Simulation summary

β-SiC, B_C-O_C, 3C polytype, charge state +1, point group Cs by r2SCAN meta-GGA => interatomic distance d_B–Si from the defect B, averaged over 3 adjacent Si atoms 1.891 angstrom, interatomic distance d_O–Si from the defect O, averaged over 3 adjacent Si atoms 1.924 angstrom, total magnetic moment (spin contribution) 0 Bohr magnetons